{"formula": "MgSe2O5", "sg": "C2/c", "case": "+1.2% uniaxial strain along [001]", "xc": "PBEsol", "maximum distance from Mg to its first-shell neighbors [Å]": 2.121, "average lateral strain [%]": -0.234}
{"formula": "MgZnSiO4", "sg": "Imma", "case": "+2.4% uniaxial strain along [010]", "xc": "r²SCAN", "maximum distance from Mg to its first-shell neighbors [Å]": 2.084, "average lateral strain [%]": -0.667}
{"formula": "MgPbS₃Zn", "sg": "Imm2", "case": "at 2 GPa", "xc": "PBE", "maximum distance from Mg to its first-shell neighbors [Å]": 2.836, "(V − V0)/V0 [%]": -3.063}
{"formula": "MgW", "sg": "Cmmm", "case": "-2% biaxial strain in the (010) plane", "xc": "PBEsol", "maximum distance from Mg to its first-shell neighbors [Å]": 3.288, "out-of-plane strain normal to (010) [%]": 1.318}
{"formula": "AsMg₃P", "sg": "Cmme", "case": "uniaxial strain ε = -2.4% along [001]", "xc": "PBEsol", "maximum distance from Mg to its first-shell neighbors [Å]": 2.667, "average lateral strain [%]": 0.600}
{"formula": "CaF₄Mg", "sg": "Cmc2₁", "case": "at 16 GPa", "xc": "PBE", "maximum distance from Mg to its first-shell neighbors [Å]": 1.956, "(V − V0)/V0 [%]": -15.77}
{"formula": "MgO₆Zn₅", "sg": "C222", "xc": "PBEsol", "maximum distance from Mg to its first-shell neighbors [Å]": 1.966}
{"formula": "MgO₃Zn₂", "sg": "Imm2", "case": "under biaxial strain of +0.8% in the (001) plane", "xc": "PBEsol", "maximum distance from Mg to its first-shell neighbors [Å]": 1.973}